Formula & Symmetry & System & Theory & Remark & Result \\
\hline
gaseous Al(C9H16NO2)3 (C9H16NO2 has SMILES CCOCCN=C(C)C=C(C)[O-]) & - & derived from a hypothetical crystal (space group P21/c, 4 formula units per primitive cell) with the packing of the Ga analogue & rev-vdW-DF2 & - & total dipole moment μ$_{tot}$ 2.63 D; mean Al-O bond length 1.882 Å; mean Al-N bond length 2.049 Å \\
otherwise clean AlN(10-10) surface & - & reaction NH2* + H* → NH* + H2(g) (elimination from an adsorbed fragment; the group's H leaves with the other site's H) at two bonded surface atoms (Al-NH2 and N-H), A = 1.23 nm² per surface cell & HSE06-D3(BJ)//r2SCAN+rVV10 & not checked against measurements; a structure isn't fully relaxed; the surface rearranged as it relaxed & energy barrier measured from the start of the path 6.01 eV \\
the gas-phase protolysis NbCp(CO)4 + HI → NbI(CO)4 + CpH & - & - & ωB97X-D3(BJ) & - & r(Nb–C) of the reacting bond in the first reactant 2.38 Å; Nb–C Mayer bond order in the first reactant (reacting bond) 1.92; Hirshfeld partial charge on the Nb atom of the first reactant 0.33 e; second reactant's reacting H–I bond length 1.61 Å; Mayer's bond order for the reacting hydrogen-iodine bond in the second-listed reactant 0.99 \\
gas-phase reaction Al(N(CH3)2)2(CH3) → AlH(N(CH3)2)(CH3) + CH3NCH2 & - & - & PBE0-D3(BJ) & the same calculation in ωB97M-V missed its lab check on main-group barriers; the saddle lies below the separated products & activation entropy at 298 K and 1 bar (one step) 3 J/(mol K) \\
ZnS & F-43m & Cl on S's site at the Zn core of the 30° Shockley partial, Burgers vector 1/6⟨112⟩, line along ⟨110⟩, glide plane (111), core structure: glide set, unreconstructed, one defect per 15.2 Å of line & dielectric-dependent r2SCAN hybrid on r2SCAN geometries & the same calculation in r2SCAN missed its lab check in Si; only the best place tried, as it's hardly bound or is repelled; includes the potential of a charged line, which depends on the cell & E$_{b}$ to the dislocation (q = +1, E$_{b}$ > 0 attractive) -0.29 eV \\
bare β-Si$_{3}$N$_{4}$ (0001) surface & - & surface N atom (bonded to H and 2 Si; 0.3 Å below the adsorbate-free surface's top heavy atom) beside reacted dicobalt hexacarbonyl tert-butylacetylene (split into C12H9Co2O6 (on N and Si) and H (on N)), coverage 0.67 × 10¹⁴ cm⁻² & PBEsol ΔSCF on r2SCAN+rVV10 geometries & its lab check passed, but had no case like this; the surface is metastable, as it has a lower form; other products may be lower & N 1s binding energy (referenced to the vacuum level of the adsorbate-free surface, calibrated to one measured line) 404.25 eV; ΔBE(N 1s) vs. the substrate peak 1.44 eV \\
adsorbate-free Al(111) & - & band of the antisymmetric N-C stretch of CH3 bonded to N (mixed with the rock of CH3 bonded to N; the higher in wavenumber of 2 such; 4 modes per cell) at the reacting site after the step Hf(NMe2)4 → Hf(NMe2)3* + NMe2*, in-plane cell area of 1.1 nm² & r2SCAN+rVV10 & such values missed their lab check in r2SCAN+rVV10; the product may have lower forms & lower end of the band's harmonic frequency range 1113 cm-1; highest harmonic normal-mode frequency within the band 1176 cm-1 \\
alpha-Al2O3 & R-3c & C on O's site next to Ge on Al's site, charge +1, spin 1, about C1 symmetry, nucleus: Al with 5 O at 1.84 to 1.97 Å and 1 C at 1.98 Å, 1.98 Å from the atom with the most spin & DD-PBE0 on HSE06 geometries & - & aluminum-27 nuclear quadrupole coupling eQV_zz/h -5.22 MHz; N↑ − N↓ in the atom's Voronoi cell 0.046 electrons \\
non-crystalline In–Ga–Zn oxide with [In]:[Ga]:[Zn] = 2:1:3 & - & O atom (bonded to 1 In and 3 Zn; 3.89 Å from the defect) at interstitial H (charge +1; as a hydroxyl; nearest metals Ga at 2.2 Å, Zn at 2.4 Å, Zn at 2.6 Å, Ga at 2.9 Å and In at 2.9 Å) & r2SCAN & such values missed their lab check; a learned potential made the glass & oxygen-17 quadrupolar coupling C_Q -1.91 MHz; η (EFG) 0.47 \\
antiferrodistortive SrTiO$_{3}$ & - & rhenium dopant on a titanium site, charge +2, spin 1/2, about C1 symmetry, nucleus: Sr with 12 O at 2.64 to 2.94 Å, 3.43 Å from the atom with the most spin & PBEsol on HSE06 geometries & some of the distortion may be the host's own & electric quadrupole coupling constant of strontium-87 10.1 MHz; N↑ − N↓ in the atom's Voronoi cell 0.002 electrons \\
a-HfO$_{2}$/a-In$_{2}$O$_{3}$ stack & - & In vacancy with added 3 H (charge +2; 3.5 Å into the amorphous In2O3 from the interface; nearest its centre are H at 1.0 Å, O at 1.5 Å and H at 1.6 Å) in a stack & PBEsol on HSE06 geometries & atoms' shifts narrowly missed their lab check; one small model of the interface; includes a wider rearrangement of the stack & initial-state shift in the 1s binding energy of one oxygen atom caused by the defect centered 4.8 Å away 0.03 eV; initial-state shift in the 3d binding energy of one indium atom caused by the defect centered 5.0 Å away 0.10 eV \\
gas-phase protolysis Ru(dmpd)2 + CH3OH → Ru(CH3O)(dmpd) + Hdmpd & - & Hdmpd: 2,4-dimethyl-1,3-pentadiene, dmpd: 2,4-dimethylpentadienyl & PBE0-D3(BJ)//ωB97X-D3(BJ) & the same calculation in ωB97M-V missed its lab check on activation energies; the saddle lies below the separated products & 298 K activation enthalpy for the singlet channel measured from the separated-reactant asymptote 57.9 kJ/mol \\